## IrNiSi2 [No. 31]
PBE results
average DOS within approximately ±0.2 eV of the Fermi level: 0.180 states/eV per atom

## ZrS2 [Pca21]
GFN1-xTB (tight binding) results
remark: doubtful
electron effective mass m*: 2.74 m₀